Fe1 Ni1 O4 Zn1 (Imma), +1% equibiaxial strain in (100)
functional: CHGNet 0.3.0 (machine-learned potential)
energy relative to the unstrained cell: 0.992 meV/atom
mean in-plane stress, positive in tension: 1.519 GPa

Re7 W1 (Pmmm), +3% [100] uniaxial strain
functional: EAM (force field)
energy relative to the unstrained cell: 15.72 meV/atom
uniaxial stress, positive in tension: 11.08 GPa

TiMoN2 (P63/mmc), +2% biaxial strain in the (0001) plane, other dimensions held
functional: MACE-MPA-0 (machine-learned potential)
energy relative to the unstrained cell: 20.00 meV/atom
mean in-plane stress, positive in tension: 15.17 GPa

alpha-quartz silica (P3<sub>1</sub>21), -2% equibiaxial strain in (0001)
functional: PBE+D3(BJ)
energy relative to the unstrained cell: 3.220 meV/atom
mean in-plane stress, positive in tension: -1.953 GPa

Ga1 In1 Se1 Te1 (P-3m1), -1% equibiaxial strain in (0001)
functional: PBE+D3(BJ)
energy relative to the unstrained cell: 1.457 meV/atom
mean in-plane stress, positive in tension: -0.680 GPa

C2 K2 Pd1 (P-3m1), +2.4% [0001] uniaxial strain, lateral dimensions fixed
functional: vdW-DF-cx
energy relative to the unstrained cell: 10.72 meV/atom
uniaxial stress, positive in tension: 5.665 GPa

Al1 Cr4 Cu1 S8 (F-43m), -1.5% equibiaxial strain in (001)
functional: CHGNet 0.3.0 (machine-learned potential)
energy relative to the unstrained cell: 1.741 meV/atom
mean in-plane stress, positive in tension: -1.100 GPa

Li1 Na1 O2 V1 (Cm), +1.5% [010] uniaxial strain, lateral dimensions fixed
functional: MACE-MPA-0 (machine-learned potential)
energy relative to the unstrained cell: 1.202 meV/atom
uniaxial stress, positive in tension: 1.866 GPa

InGaAs2 (P3m1), -0.75% biaxial strain in the (11-20) plane
functional: DFT-PBEsol
energy relative to the unstrained cell: 1.107 meV/atom
mean in-plane stress, positive in tension: -0.894 GPa

Fe2SSe, sheet, +3% uniaxial strain along a shortest lattice vector
functional: DFT-PBEsol
energy relative to the unstrained cell: 5.225 meV/atom
uniaxial stress, positive in tension: 1.894 N/m

K2 Nb1 O6 Ta1 (Pm), +4.5% [001] uniaxial strain
functional: DFT-PBEsol
energy relative to the unstrained cell: 8.487 meV/atom
uniaxial stress, positive in tension: 4.195 GPa

LiLaTiO4 (P4/nmm), -2.25% biaxial strain in the (001) plane, other dimensions held
functional: PBE+D3(BJ)
energy relative to the unstrained cell: 13.00 meV/atom
mean in-plane stress, positive in tension: -8.048 GPa

silicon carbide (I-4m2), +2% equibiaxial strain in (001)
functional: Tersoff (force field)
energy relative to the unstrained cell: 7.670 meV/atom
mean in-plane stress, positive in tension: 5.684 GPa

Cd2ZnS2Se (Imm2), +1% uniaxial strain along [100]
functional: Stillinger-Weber (force field)
energy relative to the unstrained cell: 0.759 meV/atom
uniaxial stress, positive in tension: 1.008 GPa

Ge1 O8 Ti1 Zr2 (Cm), +2% equibiaxial strain in (100)
functional: rigid-ion Morse (force field)
energy relative to the unstrained cell: 9.019 meV/atom
mean in-plane stress, positive in tension: 5.284 GPa

FeCo2Ni3 (P2/m), +0.5% biaxial strain in the (001) plane
functional: MACE-MPA-0 (machine-learned potential)
energy relative to the unstrained cell: 0.733 meV/atom
mean in-plane stress, positive in tension: 2.085 GPa